Relaxed structures from a DFT study of the gas-phase reaction SiCl3(CH2CH2CH3) + Si(OH)(OSiH3)3 → SiCl2(OH)(CH2CH2CH3) + SiCl(OSiH3)3; second reactant: a molecular model of a lone silanol, surface modeled: silica

They can include metastable forms and fragments. Learned potentials proposed many of the starting structures.

The products' complex (3 C, 3 Cl, 17 H, 4 O and 5 Si atoms, singlet), relaxed in ωB97X-D3(BJ):
32
pbc="F F F"
C -2.432 -2.24 -4.562
H -2.186 -3.141 -5.146
H -3.34 -2.455 -3.976
H -2.677 -1.434 -5.273
C -1.274 -1.835 -3.651
H -0.369 -1.657 -4.256
H -1.026 -2.669 -2.973
C -1.582 -0.582 -2.82
H -2.476 -0.739 -2.191
H -1.811 0.276 -3.477
Si -0.222 -0.058 -1.696
Cl 0.246 -1.57 -0.379
Cl 1.507 0.287 -2.751
Cl 1.846 -0.896 2.965
O -0.652 1.278 -0.885
H -0.035 1.575 -0.198
Si 0.893 0.842 2.46
O 1.191 1.92 3.619
Si 2.016 1.986 5.046
H 3.453 1.706 4.81
H 1.461 0.991 5.996
H 1.847 3.355 5.587
O -0.679 0.605 2.288
Si -1.915 -0.482 2.222
H -2.898 -0.103 3.266
H -2.556 -0.415 0.89
H -1.402 -1.846 2.489
O 1.493 1.373 1.045
Si 3.064 1.456 0.499
H 3.483 0.135 -0.017
H 3.099 2.481 -0.566
H 3.932 1.856 1.635

The reactants' complex (3 C, 3 Cl, 17 H, 4 O and 5 Si atoms, singlet), relaxed in ωB97X-D3(BJ):
32
pbc="F F F"
C 2.039 -1.887 -3.209
H 2.64 -1.382 -2.436
H 2.208 -1.359 -4.162
H 2.423 -2.914 -3.319
C 0.558 -1.887 -2.835
H 0.417 -2.439 -1.89
H -0.022 -2.434 -3.597
C -0.007 -0.467 -2.683
H 0.57 0.109 -1.94
H 0.053 0.086 -3.637
Si -1.76 -0.432 -2.129
Cl -2.475 1.481 -2.007
Cl -1.968 -1.3 -0.294
Cl -2.969 -1.442 -3.419
O 0.179 1.663 0.003
H -0.433 2.176 -0.536
Si -0.228 1.472 1.575
O 0.475 2.606 2.497
Si 1.805 2.622 3.462
H 2.915 1.869 2.82
H 2.212 4.034 3.661
H 1.495 2.003 4.775
O 0.32 0.026 2.058
Si 1.128 -1.309 1.554
H 1.473 -1.2 0.115
H 0.284 -2.507 1.777
H 2.377 -1.43 2.347
O -1.828 1.594 1.741
Si -3.166 0.827 2.299
H -3.712 1.595 3.447
H -4.177 0.773 1.217
H -2.826 -0.547 2.745
